DFT results

MS2 predicts that Cd₃MgS₂Te₂ (Pmm2) has a CBM effective mass of 0.14 m_e. optPBE-vdW predicts that Cd₂GeO₄ (Pbam) has a CBM effective mass of 0.13 m_e. In the lab, Cd2GeO4 (amorphous) shows an electron mass of 0.33 m_e. DFT (PBEsol) predicts that H₄MnO₂Cl₂ (C2/m) (remark: not the ground state; doubtful) has a CBM effective mass of 2.23 m_e. r2SCAN meta-GGA predicts that LuCr₂AlO₆ (R3) (remark: doubtful) has a CBM effective mass of 1.94 m_e. r2SCAN meta-GGA predicts that NaCdAsO₄ (I4̄) (constrained to the NaZnAsO₄ lattice) has a CBM effective mass of 0.41 m_e. mBJ predicts that InSiO₃ (P3̄1m) has a CBM effective mass of 0.46 m_e. r2SCAN meta-GGA predicts that HgZn₄S₂Te₃ (Cm) ((001) in-plane biaxial strain of -2.25%) has a CBM effective mass of 0.12 m_e. r2SCAN+rVV10 gives α-GeS (applied [100]–[010] shear of +1.8%) a CBM effective mass of 0.29 m_e. TPSS gives BaPtO3 (P63/mmc) (on the lattice of BaNiO3) (remark: doubtful: the gap is so narrow that the bands may be inverted) a CBM effective mass of 0.91 m_e. DFT (PBEsol) gives Ca₄Zr₃O₁₀ (I4/mmm) (under an applied pressure of 6 GPa) a CBM effective mass of 0.51 m_e. r2SCAN meta-GGA predicts that CdGaAsSe (R3m) has a CBM effective mass of 0.05 m_e. PBEsol+D3(BJ) gives C6H4S4 (P21/c) (remark: doubtful) a CBM effective mass of 1.38 m_e. HSE06 hybrid DFT gives BaLi₄As₂ (R3̄m) (constrained to the BaLi₄Sb₂ lattice) a CBM effective mass of 0.42 m_e. DFT (PBEsol) gives KRb₃Li₄Te₄ (P1̄) a CBM effective mass of 0.23 m_e. MS2 gives RbCaSbCl₆ (P312) a CBM effective mass of 1.36 m_e. DFT-LDA predicts that BaAg₂HfTeS₂Se (P1) (remark: doubtful) has a CBM effective mass of 1.00 m_e.